CaAl<sub>2</sub>Sb<sub>2</sub> (calcium aluminum antimonide) [R-3m, #166]
functional: r2SCAN+rVV10
formation energy: -0.52 eV/atom

HfTi<sub>2</sub>Sb (hafnium titanium antimonide) [I-4, #82], nonmagnetic calculation
functional: r²SCAN
formation energy: -0.43 eV/atom

Cs<sub>2</sub>KInCl<sub>6</sub> (cesium potassium indium chloride) [Fm-3m, #225]
functional: r2SCAN+rVV10
formation energy: -2.06 eV/atom

CsTlMoO<sub>4</sub> (cesium thallium molybdenum oxide) [I-4, #82]
functional: r²SCAN
formation energy: -1.91 eV/atom

K<sub>2</sub>TlInTe<sub>4</sub> (potassium thallium indium telluride) [I-42m, #121]
functional: r2SCAN+rVV10
formation energy: -0.77 eV/atom

Pb<sub>2</sub>TeI<sub>2</sub> [P-3m1, #164]
functional: vdW-DF3-opt2
formation energy: -0.52 eV/atom

cesium borohydride [P4/nmm, #129]
functional: r²SCAN
formation energy: -0.46 eV/atom
expt.: CsBH4 (Fm-3m): formation enthalpy = -264 kJ/mol (298 K)

Li3Zn3PTe3 [Cmc21]
functional: HSE
formation energy: -0.70 eV/atom

ilmenite AgSbO3 [R-3]
functional: r²SCAN
formation energy: -1.13 eV/atom

Ru-Cu-Al compound RuCu<sub>4</sub>Al<sub>7</sub> [R-3m, #166]
functional: r²SCAN
formation energy: -0.33 eV/atom

KSbAs [C2/m]
functional: r2SCAN+rVV10
formation energy: -0.42 eV/atom

Ba-Ir-Pb compound Ba<sub>3</sub>Ir<sub>4</sub>Pb<sub>4</sub> [I-43m, #217]
functional: GGA-PBEsol
formation energy: -0.20 eV/atom

Ga<sub>2</sub>SrAsH<sub>2</sub> [P1, #1]
functional: r²SCAN
formation energy: -0.50 eV/atom

LiBF4 [Pnma]
functional: r²SCAN
formation energy: -3.18 eV/atom
expt.: LiBF4 (P3121): formation enthalpy = -1838.4 kJ/mol (298 K)

CaSiHF<sub>7</sub> [Cm, #8]
functional: r2SCAN+rVV10
formation energy: -3.35 eV/atom

BaCuGa [P-6m2]
functional: r²SCAN
formation energy: -0.23 eV/atom

Si-wadeite (potassium tetrasilicate)
functional: r2SCAN+rVV10
formation energy: -2.92 eV/atom
expt.: K2Si4O9 (triclinic, P-1): formation enthalpy = -4315.8 kJ/mol, or -2.982 eV/atom (298 K)

GaSnO<sub>4</sub>B [Pnma, #62]
functional: r2SCAN+rVV10
formation energy: -2.10 eV/atom

thallium(I) borohydride [P4<sub>2</sub>/nmc, #137]
functional: r²SCAN
formation energy: -0.08 eV/atom

SrFe2Al6Si3 [P6/mmm]
functional: r²SCAN
formation energy: -0.29 eV/atom

Ni-Be-Zn compound Ni<sub>2</sub>BeZn [P4/mmm, #123]
functional: r²SCAN
formation energy: -0.35 eV/atom

LaSr<sub>2</sub>P<sub>2</sub>H [P-3m1, #164]
functional: HSE
formation energy: -1.18 eV/atom

Na<sub>2</sub>BeN<sub>4</sub> [P2<sub>1</sub>/c, #14]
functional: r²SCAN
formation energy: -0.32 eV/atom

Zn2TeS [I-42d]
functional: r²SCAN
formation energy: -0.74 eV/atom

K<sub>3</sub>NaAu<sub>2</sub>P<sub>2</sub> (potassium sodium gold phosphide) [P2<sub>1</sub>/m, #11]
functional: r2SCAN+rVV10
formation energy: -0.55 eV/atom

Ca3N2H4 [R-3m]
functional: r2SCAN+rVV10
formation energy: -0.84 eV/atom

LiHg<sub>2</sub>GaS<sub>4</sub> (lithium mercury gallium sulfide) [I-42m, #121]
functional: r²SCAN
formation energy: -0.70 eV/atom

barium hexafluoroplumbate [R-3, #148]
functional: GGA-PBEsol
formation energy: -2.71 eV/atom

RuPdAs<sub>2</sub>Se<sub>2</sub> [P2<sub>1</sub>/c, #14]
functional: r2SCAN+rVV10
formation energy: -0.41 eV/atom

SrCaZr<sub>2</sub>O<sub>6</sub> (strontium calcium zirconium oxide) [P4<sub>2</sub>mc, #105]
functional: r²SCAN
formation energy: -3.59 eV/atom

Li-Tl-Pb compound Li<sub>3</sub>Tl<sub>2</sub>Pb [P-3m1, #164]
functional: r²SCAN
formation energy: -0.27 eV/atom

dithorium oxide phosphate [Cmce, #64]
functional: r²SCAN
formation energy: -3.29 eV/atom